Simulation summary

Within BEEF-vdW on rev-vdW-DF2 geometries, an ordered monolayer of the alkyne C12H5F17 (R-C≡CH → RCC* + ½ H2, R = 1H,1H,2H,2H-perfluorodecyl) on pristine Cu(111) (packing density 2.6 molecules/nm², 1 per supercell) (remark: this kind of calculation missed its lab check; such changes were mostly too negative) is found to have a change in work function on coating of -0.04 eV.